## B2 Co2 O5(10-1) surface (space group P-1, triclinic), O-terminated, with Co beneath, from the bulk band edges
r2SCAN+U results
CBM depth below vacuum: 2.7 eV

## Na6(PO4)2·H2O(001) surface (space group C2/c, monoclinic), O-terminated, with Na beneath, from the bulk band edges
r²SCAN results
CBM depth below vacuum: 0.3 eV

## half-Heusler TiPtSn(110) surface (space group F-43m, cubic), TiPtSn-terminated, with TiPtSn beneath, from the bulk band edges
HSE06 results
CBM depth below vacuum: 3.5 eV

## Ba1 Fe2 O12 Se4(10-2) surface (space group P2/c, monoclinic), terminated by a half-occupied layer of Fe, with Se beneath, from the bulk band edges
HSE06 results
CBM depth below vacuum: 3.5 eV

## rock-salt ScN(110) surface (space group Fm-3m, cubic), terminated by a half-occupied layer of ScN, with ScN beneath, from the bulk band edges
r²SCAN results
CBM depth below vacuum: 3.4 eV

## Hf1 S2(111) surface (space group Fd-3m, cubic), terminated by a half-occupied layer of Hf, with 4 S beneath, from the bulk band edges
r²SCAN results
CBM depth below vacuum: 3.8 eV

## α-SrCN2(011) surface, N-terminated, with SrC beneath, from the bulk band edges
HSE06 results
CBM depth below vacuum: 0.5 eV

## Mg8 N6 Zn1(10-10) surface (space group P6_3/mcm, hexagonal), Mg3N2-terminated, with Mg2ZnN2 beneath, from the bulk band edges
r²SCAN results
CBM depth below vacuum: 2.7 eV

## SrCaZn2F8 (space group I-4), (101) surface, ending in CaF over F, from the bulk band edges
r²SCAN results
CBM depth below vacuum: 1.5 eV

## As2 Ba1 O8 Sn1(11-2) surface (space group C2/m, monoclinic), O-terminated, with O and O beneath, from the bulk band edges
HSE06 results
CBM depth below vacuum: 4.1 eV

## S4 Se2 W3(0001) surface (space group P3m1, trigonal), Se-terminated, with W, Se and S beneath, from the bulk band edges
HSE06 results
CBM depth below vacuum: 4.0 eV

## delafossite CuRhO2(10-11) surface (space group R-3m, rhombohedral), terminated by a half-occupied layer of Cu, with O beneath, from the bulk band edges
HSE06 results
CBM depth below vacuum: 3.9 eV